Computed values

| formula | space group | system | functional | remark | result |
|---|---|---|---|---|---|
| Ga2Rh3Nb | P4/mmm, tetragonal | - | HSEsol | - | calculated band gap 0.0 eV |
| Ti4CuZn | P4/mmm | - | DFT (PBEsol) | - | C33 147.1 GPa; C44 99.07 GPa; VRH Poisson's ratio 0.342; longitudinal wave speed c_L in a polycrystal 5.705 km s⁻¹; transverse sound velocity v_t of the polycrystalline aggregate 2.799 km s⁻¹; Debye temperature (elastic) 377.3 K |
| Al3PAs2 | I-4m2, tetragonal | - | DFT (PBEsol) | - | volume per atom 22 Å3/atom |
| VGeAs | I4mm, tetragonal | - | hybrid DFT (HSE06) | - | arithmetic mean of the Voigt and Reuss shear moduli 131.6 GPa; aggregate Young's modulus Y (VRH) 303.5 GPa; C11 310.3 GPa; C12 71.36 GPa; C13 69.41 GPa; C33 272.8 GPa |
| SnGe5C2 | Cmm2, orthorhombic | - | DFT (PBEsol) | - | volume per atom 18 Å3/atom |
| InSc2YN4 | P4/mmm, tetragonal | -1% equibiaxial strain in (001) | MACE-MPA-0 (machine-learned potential) | - | E_strain 3.131 meV/atom; mean in-plane stress σ_∥ (positive = tensile) -4.022 GPa |
| B5PAs2Sb2 | Imm2, orthorhombic | - | PET-OMat-S (machine-learned potential) | - | bulk modulus B_0 116 GPa |
| SbClBr2 | P1 | - | rVV10 | doubtful: it relaxed to a cell whose proportions differ from the given one's by over 8%; without LO-TO splitting | highest Γ-point phonon frequency 259 cm-1 |
| Zn2Sc | P-3m1, trigonal | - | PET-OMAD-S (machine-learned potential) | - | arithmetic mean of the Voigt and Reuss shear moduli 34.31 GPa; aggregate Young's modulus Y (VRH) 90.30 GPa; C11 135.1 GPa; C12 66.17 GPa; C13 42.76 GPa; C33 162.0 GPa |
| ZnCuYLa | P4mm, tetragonal | - | DFT (PBEsol) | - | mean density of states in a window of roughly ±0.2 eV centred on E_F 0.974 states/eV per atom; Fermi velocity averaged over the Fermi surface 3.059 10⁵ m/s; arithmetic mean of the Voigt and Reuss shear moduli 25.76 GPa; aggregate Young's modulus Y (VRH) 68.11 GPa; C11 84.52 GPa; C12 52.86 GPa |
| Co2GaTa | I4/mmm, tetragonal | - | DFT (r2SCAN) | doubtful: the cell and its end members may not have kept one structure | excess enthalpy over a mechanical mixture of I4/mmm TaCo3 and I4/mmm TaGa3 -284.7 meV/atom |
| Ba2BiSb2 | Immm | - | hybrid DFT (HSE06) | - | enthalpy of formation -1.0 eV atom⁻¹ |
| SnGeSeTe | P4mm, tetragonal | under 3 GPa pressure | DFT (PBEsol) | - | volume per atom 26 Å3/atom |
| Cd3ZnMg2Se4Te2 | P1, triclinic | - | DFT (r2SCAN) | - | bulk modulus B_0 48 GPa |
| MnRb2Cl4Br2 | I4/mmm, tetragonal | fixed K2MnCl4Br2 cell | hybrid DFT (HSE06) | without LO-TO splitting | highest Γ-point phonon frequency 358 cm-1 |
| NiB4 | R-3m, rhombohedral | -2% equibiaxial strain in (0001) | DFT (r2SCAN) | - | strain perpendicular to the (0001) plane 1.375 % |
| B4N2PAs | P3m1 | at 6 GPa | DFT (r2SCAN) | - | frequency of the lowest Γ-point optical mode (negative values denote imaginary frequencies) 135.9 cm-1 |
| IrLaSb2 | P4/nmm, tetragonal | - | DFT (r2SCAN) | - | mean density of states in a window of roughly ±0.2 eV centred on E_F 0.549 states/eV per atom |
| Pt3NiCo5 | P31m, trigonal | - | SOGGA11 | - | total magnetic moment per atom 1.1 μ_B/atom |
| Bi2Si2O7 | C2/m, monoclinic | under 6 GPa pressure | DFT (r2SCAN) | - | static ε_r 16 |
| K2MgGeO4 | I-4 | - | DFT (PBEsol) | - | volume per atom 15 Å3/atom |
| Sc2HfRu2 | P-3m1 | - | DFT (r2SCAN) | - | density 8.042 g cm⁻³; mean distance to the closest neighbouring atom 2.741 angstrom; lattice parameter along the a axis 4.453 angstrom; c-axis lattice parameter 5.658 angstrom; mean distance d_avg of the 11 nearest atoms from the Ru site 2.861 angstrom |
| YBa3 | P-6m2, hexagonal | - | DFT (PBEsol) | - | calculated band gap 0.0 eV |
| Si5Ge | I-4m2, tetragonal | - | DFT (PBEsol) | - | calculated band gap 0.4 eV |
| Sn2CdPbSe4 | P2/m, monoclinic | +1.6% equibiaxial strain in (001) | BEEF-vdW | - | frequency of the lowest Γ-point optical mode (negative values denote imaginary frequencies) -41.25 cm-1 |
| LiRh2Si2 | P4/mbm, tetragonal | - | TM | - | enthalpy of formation -0.8 eV atom⁻¹ |
| Pt2ZrS4Se2 | Cm, monoclinic | - | rVV10 | doubtful: the cells may differ in a second way, such as a distortion that only some of them made, so their differences needn't come from the stated change | highest Γ-point phonon frequency of the simulation cell 343.1 cm-1; hole conductivity effective mass (directional harmonic mean) 0.800 m_e |
| Sr3NF3 | P2_1/m, monoclinic | - | GLLB-SC | doubtful | hole conductivity effective mass (directional harmonic mean) 5.823 m_e |
| IrPbCsH6 | P3m1, trigonal | fixed RbPbIrH6 cell | DFT (PBEsol) | - | frequency of the lowest Γ-point optical mode (negative values denote imaginary frequencies) 46.31 cm-1; average electronic part of the relative permittivity 5.740; mean long-wavelength refractive index 2.396; birefringence Δn (n_e − n_o) -0.482 |
| Ba4Zn3HgAs4 | P1 | - | hybrid DFT (HSE06) | doubtful | hole conductivity effective mass (directional harmonic mean) 0.842 m_e |
| NbMo3 | Immm | - | DFT (PBEsol) | - | mean density of states in a window of roughly ±0.4 eV centred on E_F 0.549 states/eV per atom |
| Sn7Si9 | R3m | - | PET-OMAD-S (machine-learned potential) | without LO-TO splitting | highest Γ-point phonon frequency 455 cm-1 |